DFT-r2SCAN predicts that SnAl5Sr3Ba2 in #187 has an interband ε2 (0.5 eV) of 13, an interband ε2 (0.75 eV) of 18, an interband ε2 (1 eV) of 24, an interband ε2 (1.25 eV) of 21, an interband ε2 (1.5 eV) of 24 and an interband ε2 (2 eV) of 20.
DFT-r2SCAN gives Pt2NiMg in #123 an interband ε2 (3 eV) of 14 and an interband ε2 (5 eV) of 6.6.
DFT-r2SCAN gives In2ZnLa in #63 an interband ε2 (0.5 eV) of 50, an interband ε2 (0.75 eV) of 47, an interband ε2 (1 eV) of 40, an interband ε2 (1.25 eV) of 35, an interband ε2 (1.5 eV) of 36 and an interband ε2 (2 eV) of 26.
r2SCAN+rVV10 gives Pd4Ba3Sb4 in #12 an interband ε2 (0.5 eV) of 31, an interband ε2 (0.75 eV) of 23, an interband ε2 (1 eV) of 20, an interband ε2 (1.25 eV) of 14, an interband ε2 (1.5 eV) of 13 and an interband ε2 (2 eV) of 8.3.